PBEsol on HSE06 geometries predicts that $\mathrm{Hg_{Ga}}$ in GaN (charge +1, spin 1, about Cs symmetry, nucleus: Ga with 4 N at 1.93 to 1.95 Å, 3.91 Å from the atom with the most spin, mean of 2 alike) has a C$_{Q}$(⁶⁹Ga) of -7.02 MHz and an atomic spin population (Voronoi partitioning) of 0.004 electrons.